Simulation summary

compound, functional, remark, result
Al(C2H5)F2* on Al/Ir-terminated IrAl(110), rev-vdW-DF2, -, shortest Al–Ir bond length between adsorbate and surface 2.48 Å; shortest aluminum-aluminum bond from adsorbate to surface 2.87 Å; shortest F–Al bond length between adsorbate and surface 1.90 Å; Al–C bond distance in the adsorbate 1.96 Å; C–C bond distance in the adsorbate 1.54 Å; Al–F bond distance in the adsorbate 1.83 Å
AlH3/Ir(111), rev-vdW-DF2, a bond is so stretched that an adsorbate may be little more than its pieces, shortest Al–Ir bond length between adsorbate and surface 2.46 Å; shortest H–Ir bond length between adsorbate and surface 1.63 Å; Al–H bond distance in the adsorbate 1.58 Å